DFT results

Compound, Space group, Theory, Result, experiment
Sb2Se3 (antimony selenide), C2/m, r²SCAN+rVV10 and r²SCAN, position of the strongest Raman peak 182 cm-1; area percentage of the strongest Raman peak 35; scattering efficiency of the most intense Raman band 170000 ×10⁻⁹ per cm per sr; total Raman efficiency S_tot 490000 ×10⁻⁹ per cm per sr; orientationally averaged clamped-ion permittivity 17.73, "Sb2Se3 (Pnma): electronic permittivity 13.7 (along a, 300 K, infrared reflectance)"
MgBa2SbAs, Cmc2_1, r²SCAN+rVV10 and r²SCAN, position of the strongest Raman peak 70 cm-1; area percentage of the strongest Raman peak 21; scattering efficiency of the most intense Raman band 940 ×10⁻⁹ per cm per sr; total Raman efficiency S_tot 4400 ×10⁻⁹ per cm per sr; orientationally averaged clamped-ion permittivity 8.43, -
Heusler InPd2Lu, -, DFT-r2SCAN, position of the strongest Raman peak 88 cm-1, -
ordered Hf0.5Zr0.5S3, Pm, r²SCAN+rVV10 and r²SCAN, position of the strongest Raman peak 536 cm-1; area percentage of the strongest Raman peak 35; scattering efficiency of the most intense Raman band 2800 ×10⁻⁹ per cm per sr; total Raman efficiency S_tot 8100 ×10⁻⁹ per cm per sr; orientationally averaged clamped-ion permittivity 6.89, -
ZnGa2Te2S2, P1, r²SCAN+rVV10 and r²SCAN, position of the strongest Raman peak 157 cm-1; area percentage of the strongest Raman peak 30; scattering efficiency of the most intense Raman band 3200 ×10⁻⁹ per cm per sr; total Raman efficiency S_tot 11000 ×10⁻⁹ per cm per sr; orientationally averaged clamped-ion permittivity 7.41, -
SrTeSe2, Pm, r²SCAN+rVV10 and r²SCAN, position of the strongest Raman peak 89 cm-1; area percentage of the strongest Raman peak 18; scattering efficiency of the most intense Raman band 57000 ×10⁻⁹ per cm per sr; total Raman efficiency S_tot 320000 ×10⁻⁹ per cm per sr; orientationally averaged clamped-ion permittivity 11.31, -
monoclinic bismuth titanate, -, DFT-r2SCAN, position of the strongest Raman peak 278 cm-1; area percentage of the strongest Raman peak 5; scattering efficiency of the most intense Raman band 260 ×10⁻⁹ per cm per sr; total Raman efficiency S_tot 4900 ×10⁻⁹ per cm per sr; orientationally averaged clamped-ion permittivity 6.24, -
NaY(BH4)4 (sodium yttrium borohydride), C222_1, DFT-r2SCAN, position of the strongest Raman peak 2317 cm-1; area percentage of the strongest Raman peak 10; scattering efficiency of the most intense Raman band 63 ×10⁻⁹ per cm per sr; total Raman efficiency S_tot 640 ×10⁻⁹ per cm per sr; orientationally averaged clamped-ion permittivity 2.33, -